DFT results

| formula | functional | free energy of segregation to grain boundaries [eV] | segregation energy at the deepest site [eV] | volume added per dissolved atom [Å³] |
|---|---|---|---|---|
| Sn solute in Ag at 550 K | r2SCAN | -0.148 | -0.277 | 5.85 |
| Ru solute in Pt at 650 K | r2SCAN | 0.074 | -0.165 | -1.81 |
| Ca solute in Ag at 750 K | r2SCAN | -0.431 | -0.700 | 10.4 |
| Sn solute in Cu at 750 K | r2SCAN | -0.589 | -1.01 | 10.6 |
| Ge solute in Cu at 800 K | r2SCAN | -0.379 | -0.565 | 3.68 |
| Re in Cu at 600 K | r2SCAN | -0.269 | -0.362 | 4.50 |
| N solute in Ag at 750 K | r2SCAN | -0.194 | -0.578 | 11.4 |
| Mg solute in Al at 550 K | r2SCAN | -0.323 | -0.421 | 5.55 |
| Sc in Cu at 550 K | r2SCAN | -0.839 | -0.983 | 9.34 |
| V solute in Pt at 750 K | r2SCAN | 0.026 | -0.273 | -2.55 |
| Cu solute in Ag at 600 K | r2SCAN | -0.185 | -0.310 | -5.38 |
| C solute in Ni at 600 K | r2SCAN | -0.692 | -0.882 | 7.17 |
| Ir solute in Cu at 700 K | r2SCAN | -0.122 | -0.261 | 3.79 |
| H solute in Cu at 850 K | r2SCAN | -0.201 | -0.298 | 2.89 |
| K solute in Ag at 400 K | r2SCAN | -0.838 | -0.980 | 15.1 |
| Fe solute in Pt at 550 K | r2SCAN | 0.061 | -0.118 | -2.26 |